Simulation summary

- tetragonal MgAl₂GeN₄ (space group I4̄2m, #121): r2SCAN elastic constant (C11) 280 GPa, elastic constant (C12) 134 GPa, elastic constant (C13) 155 GPa, elastic constant (C33) 253 GPa, elastic constant (C44) 169 GPa, elastic constant (C66) 153 GPa
- trigonal CaZn₇O₈ (space group P3m1, #156): r2SCAN elastic constant (C11) 188 GPa, elastic constant (C12) 121 GPa, elastic constant (C13) 108 GPa, elastic constant (C33) 184 GPa, elastic constant (C44) 34.3 GPa, elastic constant (C14) 1.9 GPa
- orthorhombic Na₂Ga₂GeS₆ (space group Fdd2, #43): r2SCAN elastic constant (C11) 64.5 GPa, elastic constant (C12) 20.0 GPa, elastic constant (C13) 28.6 GPa, elastic constant (C22) 51.7 GPa, elastic constant (C23) 13.8 GPa, elastic constant (C33) 34.2 GPa
- monoclinic SrCaCrNbO₆ (space group Pc, #7): r²SCAN+U and HSE06 elastic constant (C11) 303 GPa, elastic constant (C12) 125 GPa, elastic constant (C13) 115 GPa, elastic constant (C22) 299 GPa, elastic constant (C23) 102 GPa, elastic constant (C33) 324 GPa
- monoclinic Ho(CH₃ON)₂(HCO₂)₃ (space group C2, #5): r2SCAN elastic constant (C11) 82.4 GPa, elastic constant (C12) 32.9 GPa, elastic constant (C13) 29.2 GPa, elastic constant (C22) 45.0 GPa, elastic constant (C23) 26.6 GPa, elastic constant (C33) 68.7 GPa
- Cd4Te3Se (space group Pmm2): r²SCAN+rVV10 and r²SCAN elastic constant (C11) 67.9 GPa, elastic constant (C12) 27.8 GPa, elastic constant (C13) 39.7 GPa, elastic constant (C22) 68.3 GPa, elastic constant (C23) 39.7 GPa, elastic constant (C33) 55.0 GPa
- Al4C2SeS (space group I-4): r2SCAN elastic constant (C11) 180 GPa, elastic constant (C12) 78.4 GPa, elastic constant (C13) 87.4 GPa, elastic constant (C33) 171 GPa, elastic constant (C44) 99.8 GPa, elastic constant (C66) 86.7 GPa
- Ba2ZnHfS5 (space group Cmc21): r²SCAN+rVV10 and r²SCAN elastic constant (C44) 21.5 GPa, elastic constant (C55) 38.2 GPa, elastic constant (C66) 35.2 GPa
- orthorhombic Ba₅P₂O₂ (space group Ima2, #46): r²SCAN+rVV10 and r²SCAN elastic constant (C11) 64.8 GPa, elastic constant (C12) 38.4 GPa, elastic constant (C13) 32.1 GPa, elastic constant (C22) 65.6 GPa, elastic constant (C23) 34.3 GPa, elastic constant (C33) 63.6 GPa
- orthorhombic Sr₂MgZrS₅ (space group Cmc2₁, #36): r2SCAN elastic constant (C11) 110 GPa, elastic constant (C12) 22.1 GPa, elastic constant (C13) 23.5 GPa, elastic constant (C22) 65.0 GPa, elastic constant (C23) 26.1 GPa, elastic constant (C33) 46.7 GPa
- tetragonal Ca₄ZnCoSi₄O₁₄ (space group P4̄, #81): r²SCAN+U and HSE06 elastic constant (C11) 153 GPa, elastic constant (C12) 94.9 GPa, elastic constant (C13) 57.7 GPa, elastic constant (C33) 164 GPa, elastic constant (C44) 25.6 GPa, elastic constant (C66) 58.1 GPa
- orthorhombic RbAs (space group P2₁2₁2₁, #19): r²SCAN+rVV10 and r²SCAN elastic constant (C11) 38.3 GPa, elastic constant (C12) 11.1 GPa, elastic constant (C13) 12.2 GPa, elastic constant (C22) 29.3 GPa, elastic constant (C23) 11.5 GPa, elastic constant (C33) 29.6 GPa
- BaSiAs2 (space group I-42d): r²SCAN+rVV10 and r²SCAN elastic constant (C11) 111 GPa, elastic constant (C12) 49.5 GPa, elastic constant (C13) 30.5 GPa, elastic constant (C33) 55.9 GPa, elastic constant (C44) 25.2 GPa, elastic constant (C66) 33.9 GPa
- Sn2ClF3 (space group P213): r2SCAN elastic constant (C11) 30.4 GPa, elastic constant (C12) 16.4 GPa, elastic constant (C44) 10.3 GPa
- monoclinic ordered AgInSe₀.₅S₁.₅ (space group C2, #5): r²SCAN+rVV10 and r²SCAN elastic constant (C44) 17.9 GPa, elastic constant (C55) 11.4 GPa, elastic constant (C66) 19.7 GPa, elastic constant (C15) -7.0 GPa, elastic constant (C25) -0.6 GPa, elastic constant (C35) 3.7 GPa
- tetragonal Ag₂SO₄ (disilver sulfate) (space group I4̄2m, #121): r2SCAN elastic constant (C11) 114 GPa, elastic constant (C12) 73.2 GPa, elastic constant (C13) 35.9 GPa, elastic constant (C33) 35.2 GPa, elastic constant (C44) 6.3 GPa, elastic constant (C66) 11.1 GPa
- ScGa3N4 (space group Cm): r2SCAN elastic constant (C44) 70.1 GPa, elastic constant (C55) 76.9 GPa, elastic constant (C66) 75.5 GPa, elastic constant (C15) 2.4 GPa, elastic constant (C25) -6.9 GPa, elastic constant (C35) -5.6 GPa
- orthorhombic Cu₂CdGeSe₂S₂ (space group Fmm2, #42): r2SCAN elastic constant (C11) 114 GPa, elastic constant (C12) 38.0 GPa, elastic constant (C13) 59.4 GPa, elastic constant (C22) 124 GPa, elastic constant (C23) 56.6 GPa, elastic constant (C33) 87.7 GPa
- orthorhombic Cr₂ZrO₈ (space group Pmn2₁, #31): r2SCAN elastic constant (C11) 102 GPa, elastic constant (C12) 19.2 GPa, elastic constant (C13) 28.9 GPa, elastic constant (C22) 22.0 GPa, elastic constant (C23) 28.7 GPa, elastic constant (C33) 55.4 GPa
- monoclinic RbLiMoO₄ (lithium rubidium molybdate) (space group Cc, #9): r2SCAN elastic constant (C46) 0.2 GPa
- monoclinic Cu₂In₂SiS₆ (space group Cc, #9): r2SCAN elastic constant (C44) 25.1 GPa, elastic constant (C55) 30.5 GPa, elastic constant (C66) 24.6 GPa, elastic constant (C15) -1.3 GPa, elastic constant (C25) -1.8 GPa, elastic constant (C35) 6.0 GPa
- monoclinic Ca₂LaSbO₆ (space group Pc, #7): r2SCAN elastic constant (C46) -5.5 GPa
- KB5O6(OH)4·2H2O (space group Aea2): r²SCAN+rVV10 and r²SCAN elastic constant (C11) 82.5 GPa, elastic constant (C12) 7.2 GPa, elastic constant (C13) 9.0 GPa, elastic constant (C22) 46.7 GPa, elastic constant (C23) 32.2 GPa, elastic constant (C33) 34.6 GPa
- monoclinic BaB₂S₄ (space group Cc, #9): r2SCAN elastic constant (C44) 23.5 GPa, elastic constant (C55) 22.6 GPa, elastic constant (C66) 17.9 GPa, elastic constant (C15) -10.9 GPa, elastic constant (C25) -3.3 GPa, elastic constant (C35) -28.4 GPa